Q: What does the study of doping limits (r²SCAN+rVV10, against HSE06's band edges) give for ordered Ba₀.₅Ca₀.₅Se in R3̄m, no. 166?
A: The p-type doping limit above the valence-band top is -0.57 eV, the n-type doping limit below the conduction-band bottom is -1.31 eV and the higher doping limit is -0.57 eV.

Task: estimate the the study of doping limits (r²SCAN, against HSE06's band edges) result for Sr₃BN₃ in P6₃/m, no. 176.
Answer: p-type doping limit above the valence-band top 0.76 eV and n-type doping limit below the conduction-band bottom -0.89 eV

Task: estimate the the study of doping limits (r²SCAN, against HSE06's band edges) result for lithium gallium nitride in Ia3̄, no. 206.
Answer: p-type doping limit above the valence-band top 0.47 eV and n-type doping limit below the conduction-band bottom 1.10 eV

Q: What does the study of doping limits (r²SCAN+rVV10, against HSE06's band edges) give for NaCl-type thallous iodide?
A: The p-type doping limit above the valence-band top is -0.82 eV and the n-type doping limit below the conduction-band bottom is 0.61 eV.